Simulation summary

| Formula | Symmetry | System | Theory | Remark | Result |
|---|---|---|---|---|---|
| Nb3Al2C | P4132 | point defect Pb_Nb, 1 in 24 | r2SCAN+rVV10 | doubtful: it includes the strain energy of another functional's geometry | substitution energy 4.62 eV |
| MgPb4S5 | C2/m | point defect Al_Pb (site 1 of 2), 1 in 12 | HSE06 | - | substitution energy 0.03 eV |
| Ta4WC5 | C2/m | (100) surface, 4.5 Å film | vdW-DF-cx | doubtful: it includes the strain energy of another functional's geometry | surface energy 3.88 J/m2 |
| RuCo2Ni | P4/mmm | - | PBEsol+DMFT | - | largest lasting moment of a d shell in the paramagnet 0.859 μB; largest instantaneous moment of a d shell 1.661 μB |
| iron monoboride | P-6m2 | - | r2SCAN | - | density of states within about 0.4 eV of the Fermi level 0.428 states/eV per atom |
| CsMg4Bi3 | P4/mmm | point defect Zn_Mg, 1 in 16 | r2SCAN+rVV10+SOC | - | substitution energy 0.86 eV |
| La2NiTiO6 | R-3 | - | PBEsol | not the ground state; doubtful | mean electron effective mass 1.01 m_e |
| PZO | Imma | point defect Ga_Pb, 1 in 8 | LC-ωPBE | doubtful | calculated widest gap near the Fermi level 6.795 eV |
| Ta3W2 | I4/mmm | point defect Nb_W, 1 in 10 | HSE12s | - | density of states within about 0.4 eV of the Fermi level 0.828 states/eV per atom |
| ytterbium borate | R-3c | point defect Ga_B, 1 in 8 | HSE06 | 4f levels left out | calculated widest gap near the Fermi level 6.556 eV; calculated gap between filled and empty levels 6.556 eV |
| WGeSi | I4mm | - | r2SCAN | - | lattice constant a 3.268 Å; lattice constant c 24.00 Å |
| La3Y2Sn3 | P63/mcm | neutral point defect Y_i, 32-atom cell | r2SCAN+rVV10+SOC | - | density of states within about 0.4 eV of the Fermi level 0.867 states/eV per atom |